Simulation summary

CuCrHfSe₄ [Imma]; r²SCAN; net spin moment: 0.00 μB/atom
Ba₆V₂W₂O₁₇ [P6₃/mmc]; HSE06; calculated smallest valence-to-conduction band separation at the same k-point: 4.91 eV
Mn₂Pt₂Al [I4/mmm]; r²SCAN; site magnetic moment (max.): 3.89 Bohr magnetons; saturation magnetization: 0.00 T; magnitude of the spin polarization at the Fermi level: 0.0 %; energy change from FM to the most stable non-FM ordering: -329 meV per magnetic atom
La2BiO3Br3 [Cmme]; r²SCAN; net spin moment: 0.00 μB/atom
LaMgRh [P-62m]; PBE; theoretical density: 6.43 g cm⁻³; formation energy ΔEcp relative to the most competing phases: 9 meV/atom; E_coh per atom: 4.41 eV atom⁻¹; D(EF): 0.60 per eV per atom
RbSrLaI₆ [P312]; r²SCAN+rVV10; theoretical density: 3.77 g cm⁻³; formation energy ΔEcp relative to the most competing phases: 93 meV/atom; E_coh per atom: 3.49 eV atom⁻¹
lead metaantimonate (PbSb₂O₆) [P-31m]; HSEsol; net spin moment: 0.00 μB/atom
MgZnTi₂O₆ [R3]; DD-r²SCANH with spin-orbit coupling; DD-r2SCANH minimum direct gap minus fundamental gap: 0.06 eV